First-principles data

With r2SCAN meta-GGA, we obtain for Co substituting for Si at the coincidence interface of B20 CoSi(001) with TiN(001) (antisite on an Si site, 0.8 Å from the interface, 0.77 nm²/antisite, 4:9 matched surface cells, rotated 0°, TiN strained by -2.4%/-2.4%) (remark: not checked against measurements; an idealized interface, with no sites tried inside the TiN; the host has moments that may be an artifact; the interface was relaxed in a higher electronic state) a ΔE_seg from a substitutional site in bulk CoSi (negative = attractive) of -0.62 eV.
Calculations on Si substituting for Co at the B20 CoSi(001)/O-terminated α-quartz SiO2(0001) coincidence interface (antisite on an Co site, 1.7 Å from the interface, 1.54 nm²/antisite, 8:7 matched surface cells, rotated 0°, SiO2 strained by 2.9%/1.8%) with r2SCAN meta-GGA (remark: not checked against measurements; an idealized interface, with no sites tried inside the SiO2; the partner has distorted; the host has moments that may be an artifact; the interface was relaxed in a higher electronic state) yield a ΔE_seg from a substitutional site in bulk CoSi (negative = attractive) of -3.49 eV.